crystal & method & remark & result \\
\hline
Pm-3m LaAlO3(110) on F-43m InAs(110) & r2SCAN+rVV10 & - & ideal work of separation (W$_{sep}$) 0.53 J/m^2; shortest distance across the interface 2.15 Å; potential step due to the interface dipole -0.35 eV \\
Cr$_{3}$C(010)/SrCN$_{2}$(11$\bar{2}$0) & r2SCAN+rVV10 & this method failed a lab check: work of separation & ideal work of separation (W$_{sep}$) 1.84 J/m^2 \\
CuAl$_{2}$(110)/K$_{2}$Te(111) & r2SCAN+rVV10 & this method failed a lab check: work of separation & ideal work of separation (W$_{sep}$) 0.38 J/m^2 \\
I41/amd TiO2(101) on Pbcn CaNb2O6(100) & r2SCAN+rVV10 & - & ideal work of separation (W$_{sep}$) 0.56 J/m^2; shortest distance across the interface 2.25 Å; potential step due to the interface dipole 1.37 eV \\